DFT results

- (2×1)-reconstructed Si(100) surface with one H per dimer atom, to which 5.1 HF per nm² are then added, recoil ejection of SiF3 from the surface, surface-normal impulse toward the vacuum on all of SiF3, linked to the slab by 1 Si–Si bond, its Si located 1.48 Å below the uppermost atom, 1.18 nm² cell at 0 K: PBEsol on r2SCAN geometries (remark: the same calculation in r2SCAN missed its lab check on differences between elements' cohesive energies) energy cost of removing a neutral SiF3 group with both fragment and surface held rigid 3.32 eV